Calculated properties

InGa4P5 (R3m)
functional: PBEsol
ΔHf: -0.34 eV atom⁻¹

MoW2Al3O12 (No. 12)
functional: r2SCAN
ΔHf: -2.69 eV atom⁻¹

RuPt (No. 166)
functional: r2SCAN+rVV10
remark: doubtful: it includes the strain energy of another functional's geometry
ΔHf: 0.10 eV atom⁻¹

AuBO2 (No. 15)
functional: r2SCAN+D3(BJ)
ΔHf: -1.41 eV atom⁻¹

In2PAs (No. 8)
functional: r2SCAN+D3(BJ)-ATM
remark: doubtful: it includes the strain energy of another functional's geometry
ΔHf: -0.37 eV atom⁻¹

SnGeSi4 (No. 119)
functional: optPBE-vdW
remark: doubtful: it includes the strain energy of another functional's geometry
ΔHf: 0.11 eV atom⁻¹

Fe13Co2Ir (No. 123)
functional: HSE06
ΔHf: -0.17 eV atom⁻¹

Zn4In4Ga3Ge (No. 1)
functional: r2SCAN
ΔHf: 0.08 eV atom⁻¹

CaYIr2Ga (No. 44)
functional: LDA
remark: doubtful: it includes the strain energy of another functional's geometry
ΔHf: -0.72 eV atom⁻¹

VGe2 (No. 180)
functional: RPA@r2SCAN
ΔHf: -0.18 eV atom⁻¹

SrMgSn (No. 62)
functional: PBEsol
ΔHf: -0.61 eV atom⁻¹

HCdOF (Pmn21)
functional: r2SCAN
ΔHf: -1.69 eV atom⁻¹

Mg2Cd3S4Se (Imm2)
functional: r2SCAN
ΔHf: -1.13 eV atom⁻¹

AgCuF6 (No. 148)
functional: vdW-DF-C09
remark: doubtful: it includes the strain energy of another functional's geometry
ΔHf: -1.25 eV atom⁻¹

Ba4C4BrCl (No. 5)
functional: PBEsol
ΔHf: -0.77 eV atom⁻¹

RuRhCoAl3 (No. 156)
functional: r2SCAN
ΔHf: -0.84 eV atom⁻¹

Zn4Se3Te (No. 121)
functional: SevenNet-l3i5 (machine-learned potential)
ΔHf: -0.65 eV atom⁻¹

WMnFeAl (No. 216)
functional: MACE-MPA-0 (machine-learned potential)
ΔHf: -0.22 eV atom⁻¹

In2Ga3P4As (No. 44)
functional: MS0
remark: doubtful: it includes the strain energy of another functional's geometry
ΔHf: -0.32 eV atom⁻¹

MnRhP (No. 62)
functional: HSE06
remark: doubtful: it includes the strain energy of another functional's geometry
ΔHf: -0.78 eV atom⁻¹

Zr4HfTaMo2C8 (C2/m)
functional: r2SCAN
ΔHf: -0.79 eV atom⁻¹

Hg2Mg3STe3Se (No. 6)
functional: MACE-MPA-0 (machine-learned potential)
ΔHf: -0.67 eV atom⁻¹

Mn4Ru4Rh4SiGe3 (No. 215)
functional: PBEsol
ΔHf: -0.38 eV atom⁻¹

ScBi3Se4TeS (No. 8)
functional: LAK
remark: doubtful: it includes the strain energy of another functional's geometry
ΔHf: -0.62 eV atom⁻¹